First-principles data

We ran HSEsol on Ni3PtPd3Al [C2/c] (remark: doubtful: it includes the strain energy of another functional's geometry) and found that its Pt4Pd3Al–Ni4Pd3Al mixing energy (I4/mmm endmembers as reference) is -69.51 meV/atom.